Simulation summary

optB88-vdW on rev-vdW-DF2 geometries predicts that an ordered monolayer of the amine C10H6F17N (R-NH2 → RNH2*, R = 1H,1H,2H,2H-perfluorodecyl) on bare Cu(100) (2.25 molecules per nm², 1 per cell) (remark: not checked against measurements) has a reaction energy per molecule (from the uncoated surface and the gas, negative if favourable) of -1.96 eV. BEEF-vdW on rev-vdW-DF2 geometries gives an ordered monolayer of the thiol C6H6S (R-SH → RS* + ½ H2, R = phenyl) on clean Ir(111) (grafting density 5.24 molecules/nm², 2 per simulation cell) (remark: not checked against measurements; a thicker slab probably binds a little more strongly) a reaction energy per molecule (from the uncoated surface and the gas, negative if favourable) of -0.97 eV.